Simulation summary

We ran LDA on TlPbI3 (I4/mcm) and found that its mean electron effective mass is 0.17 electron masses.
When rhombohedral ZnGa$_4$As$_4$S (R3m) is calculated with LDA, the mean electron effective mass is 0.04 electron masses.
When rhombohedral Ag$_3$SeF (R3) is calculated with r²SCAN+D3(BJ), the mean electron effective mass is 0.51 electron masses.
We ran GGA-PBEsol on tetragonal LiAgAlGaS$_4$ (I$\bar{4}$) and found that its mean electron effective mass is 0.27 electron masses.
When KHI2 (I4/mcm) is calculated with PBEsol+D3(BJ), the mean electron effective mass is 0.77 electron masses.
We ran r²SCAN+D3(BJ)-ATM on Cs2CdTe2 (Ibam) and found that its mean electron effective mass is 0.26 electron masses.
We ran r²SCAN on BeZnTe2 (I-42d) and found that its mean electron effective mass is 0.35 electron masses.
We ran LDA on monoclinic Cs$_2$TlInI$_4$ (cesium thallium indium iodide) (P2/m) and found that its mean electron effective mass is 0.39 electron masses.
When monoclinic YLuGa$_2$Te$_6$ (yttrium lutetium gallium telluride) (Cm) is calculated with vdW-DF-cx, the mean electron effective mass is 0.27 electron masses.
We ran r²SCAN on rhombohedral Cd$_6$ZnSe$_7$ (cadmium zinc selenide) (R3m) and found that its mean electron effective mass is 0.10 electron masses.
When GdTeCl (P4/nmm) is calculated with WC (remark: doubtful: the gap is so narrow that the bands may be inverted), the mean electron effective mass is 0.62 electron masses.
We ran HISS on tetragonal calcium selenogallate (P$\bar{4}$2m) and found that its mean electron effective mass is 0.21 electron masses.
We ran HSE on rhombohedral Sn$_2$Pb$_3$S$_3$Se$_2$ (R$\bar{3}$m) (remark: doubtful) and found that its mean electron effective mass is 0.12 electron masses.
We ran LDA on hexagonal LiZrNO (P$\bar{6}$m2) and found that its mean electron effective mass is 0.51 electron masses.
When rhombohedral K$_3$RbBeAs$_2$ (potassium rubidium beryllium arsenide) (R3m) is calculated with mTASK, the mean electron effective mass is 1.32 electron masses.
When tetragonal ordered RbLiTe$_{0.75}$Se$_{0.25}$ (I4mm) is calculated with WC, the mean electron effective mass is 0.24 electron masses.